Computed values

DFT (r2SCAN) predicts that Sc2GeSe (Pmmn) has an absorption of a small sphere in water (400 to 700 nm) of 15 μm²/μm³ and an absorption of a small sphere in water (700 to 1350 nm) of 5.6 μm²/μm³.

DFT (r2SCAN) gives Ag2SbS3 (Immm, orthorhombic) an absorption of a small sphere in water (400 to 700 nm) of 10 μm²/μm³ and an absorption of a small sphere in water (700 to 1350 nm) of 9.8 μm²/μm³.

DFT (r2SCAN) gives Mn2CoSi (Pmmm) an absorption of a small sphere in water (400 to 700 nm) of 10 μm²/μm³ and an absorption of a small sphere in water (700 to 1350 nm) of 4.7 μm²/μm³.

DFT (r2SCAN) gives Mg3Ru3Ga2B (P-62m, hexagonal) an absorption of a small sphere in water (400 to 700 nm) of 12 μm²/μm³ and an absorption of a small sphere in water (700 to 1350 nm) of 4.6 μm²/μm³.

DFT (r2SCAN) predicts that Zr2NbB6 (P6/mmm, hexagonal) has an absorption of a small sphere in water (400 to 700 nm) of 15 μm²/μm³ and an absorption of a small sphere in water (700 to 1350 nm) of 6.4 μm²/μm³.

DFT (r2SCAN) predicts that Ti5VPd4 (P4/mmm, tetragonal) has an absorption of a small sphere in water (400 to 700 nm) of 16 μm²/μm³ and an absorption of a small sphere in water (700 to 1350 nm) of 4.8 μm²/μm³.

DFT (r2SCAN) gives FeCu3 (P4/mmm, tetragonal) an absorption of a small sphere in water (400 to 700 nm) of 19 μm²/μm³ and an absorption of a small sphere in water (700 to 1350 nm) of 3.8 μm²/μm³.

DFT (r2SCAN) gives Ca2Pd5Ge2 (P4/mmm) an absorption of a small sphere in water (400 to 700 nm) of 23 μm²/μm³ and an absorption of a small sphere in water (700 to 1350 nm) of 5.3 μm²/μm³.

DFT (r2SCAN) predicts that Ti3NbSn2N2 (P3m1, trigonal) has an absorption of a small sphere in water (400 to 700 nm) of 17 μm²/μm³ and an absorption of a small sphere in water (700 to 1350 nm) of 5.3 μm²/μm³.

DFT (r2SCAN) gives Nb2GaSb3 (P-4m2, tetragonal) an absorption of a small sphere in water (400 to 700 nm) of 6.3 μm²/μm³ and an absorption of a small sphere in water (700 to 1350 nm) of 2.6 μm²/μm³.

DFT (r2SCAN) gives La3GaGe (Pmmn, orthorhombic) an absorption of a small sphere in water (400 to 700 nm) of 19 μm²/μm³ and an absorption of a small sphere in water (700 to 1350 nm) of 6.0 μm²/μm³.

DFT (r2SCAN) gives LiRh2Be2 (P4/mbm, tetragonal) an absorption of a small sphere in water (400 to 700 nm) of 15 μm²/μm³ and an absorption of a small sphere in water (700 to 1350 nm) of 7.0 μm²/μm³.

DFT (r2SCAN) predicts that Cu2SnS3 (dicopper tin trisulfide) (Imm2, orthorhombic) has an absorption of a small sphere in water (400 to 700 nm) of 8.9 μm²/μm³ and an absorption of a small sphere in water (700 to 1350 nm) of 4.9 μm²/μm³.

DFT (r2SCAN) predicts that NiIn3Sn (C2/m, monoclinic) has an absorption of a small sphere in water (400 to 700 nm) of 9.9 μm²/μm³ and an absorption of a small sphere in water (700 to 1350 nm) of 2.8 μm²/μm³.

DFT (r2SCAN) predicts that Zr2CoIr3Si4 (P-4m2) has an absorption of a small sphere in water (400 to 700 nm) of 14 μm²/μm³ and an absorption of a small sphere in water (700 to 1350 nm) of 5.1 μm²/μm³.

r2SCAN+U predicts that MnCr2IrO8 (Cmmm, orthorhombic) has an absorption of a small sphere in water (400 to 700 nm) of 14 μm²/μm³ and an absorption of a small sphere in water (700 to 1350 nm) of 7.0 μm²/μm³.

DFT (r2SCAN) gives NiRh2 (P4/nmm, tetragonal) an absorption of a small sphere in water (400 to 700 nm) of 7.7 μm²/μm³ and an absorption of a small sphere in water (700 to 1350 nm) of 1.7 μm²/μm³.

DFT (r2SCAN) gives Ca3Ir2B (C2/c) an absorption of a small sphere in water (400 to 700 nm) of 17 μm²/μm³ and an absorption of a small sphere in water (700 to 1350 nm) of 7.9 μm²/μm³.

DFT (r2SCAN) predicts that Ni4Rh (I4/m) has an absorption of a small sphere in water (400 to 700 nm) of 11 μm²/μm³ and an absorption of a small sphere in water (700 to 1350 nm) of 3.0 μm²/μm³.

DFT (r2SCAN) gives Ca4In5Sn2 (P2/m, monoclinic) an absorption of a small sphere in water (400 to 700 nm) of 20 μm²/μm³ and an absorption of a small sphere in water (700 to 1350 nm) of 4.0 μm²/μm³.

DFT (r2SCAN) gives ScHf2NbN4 (P2/m, monoclinic) an absorption of a small sphere in water (400 to 700 nm) of 48 μm²/μm³ and an absorption of a small sphere in water (700 to 1350 nm) of 2.3 μm²/μm³.

DFT (r2SCAN) gives MgHfPd6 (P4/mmm, tetragonal) an absorption of a small sphere in water (400 to 700 nm) of 9.9 μm²/μm³ and an absorption of a small sphere in water (700 to 1350 nm) of 6.4 μm²/μm³.

DFT (r2SCAN) gives Mg3Pd3Ga (R-3m, rhombohedral) an absorption of a small sphere in water (400 to 700 nm) of 33 μm²/μm³ and an absorption of a small sphere in water (700 to 1350 nm) of 2.9 μm²/μm³.

DFT (r2SCAN) predicts that Y3Mg3RhGa2 (P-62m, hexagonal) has an absorption of a small sphere in water (400 to 700 nm) of 22 μm²/μm³ and an absorption of a small sphere in water (700 to 1350 nm) of 6.6 μm²/μm³.